TiSi$_{2}$ in contact with Si(001), with interfacial Te by DFT (r2SCAN) -> γ$_{int}$ 1.55 J m⁻²
Ru(0001)–SnO$_{2}$(100) interface by r²SCAN+rVV10 with HSE06 band edges (remark: the interface didn't stay intact) -> Schottky barrier to the conduction band 0.03 eV
R-3m CaCN2(01-12) on Pn-3m SiC2N4(110) by r²SCAN+rVV10 -> W$_{sep}$ 0.76 J m⁻², shortest distance across the interface 1.73 Å, interfacial dipole -0.79 eV
hexagonal Zr$_{5}$Al$_{3}$C(10$\bar{1}$0)/TiO$_{2}$(100) (P4$_{2}$/mnm) junction by r²SCAN+rVV10 -> shortest distance across the interface 1.82 Å, interfacial dipole -0.84 eV
orthorhombic Ir$_{3}$Si$_{4}$(100)/hexagonal InN(10$\bar{1}$0) junction by r²SCAN+rVV10 -> shortest distance across the interface 1.74 Å, interfacial dipole 0.34 eV
tetragonal TiAl(101) deposited on cubic SiC$_{2}$N$_{4}$(111) by r²SCAN+rVV10 with HSE06 band edges (remark: this method failed a lab check: a barrier's change between two metals on one substrate) -> Schottky barrier to the conduction band 2.45 eV, Schottky barrier to the valence band 3.11 eV
tetragonal MgGeAs$_{2}$(001)/tetragonal Ba$_{4}$Sb$_{2}$O(001) junction by r²SCAN+rVV10 -> W$_{sep}$ 0.89 J m⁻², shortest distance across the interface 2.62 Å, interfacial dipole 1.16 eV
Mo$_{3}$Si in contact with In$_{2}$AsP(001) by r²SCAN with HSE06 band edges (remark: this method failed a lab check: a barrier's change between two contacts on one III–V crystal; this method failed a lab check: a barrier's change between two nitrides or other such compounds on Si or Ge) -> Schottky barrier to the conduction band -0.05 eV, Schottky barrier to the valence band 0.81 eV
Pt(001)–LaAlO$_{3}$(11$\bar{2}$0) interface by r²SCAN+rVV10 -> interface spacing 1.90 Å
Ga-for-Si substitution at the C49-TiSi$_{2}$(021)//Si(110) interface, sheet concentration of 1.19×10¹⁴ atoms/cm² by DFT (r2SCAN) (remark: the contact is strongly strained; an idealized interface; this method failed its lab check) -> energy on the substitutional site in the interior of Si relative to the main interface site 0.98 eV, ΔE vs. main interface site (Si site, atomic layer 5 of Si) 0.85 eV, E(Si site, 3rd atomic layer of Si) − E(main interface site) 0.65 eV, ΔE vs. main interface site (Si site, atomic layer 1 of Si) 0.00 eV, relative substitution energy, Si site, C49-TiSi$_{2}$ bulk, vs. main interface site 0.24 eV
amorphous Hf0.5Sc0.5O1.27N0.32 on GaN by r²SCAN with hybrid band edges (remark: a learned potential made the glass) -> valence band offset (hole barrier) 0.421 eV
tetragonal NbO$_{2}$(100)/orthorhombic FeSe$_{2}$(001) junction by r²SCAN+rVV10 -> W$_{sep}$ 0.58 J m⁻², shortest distance across the interface 1.95 Å, interfacial dipole -0.90 eV